{"compound": "Mg2AgIn", "space_group": "Fm-3m", "method": "r²SCAN", "atomic volume [Å^3/atom]": 20.1}
{"compound": "GdRuO4", "space_group": "C2/c", "method": "r²SCAN", "atomic volume [Å^3/atom]": 12.3}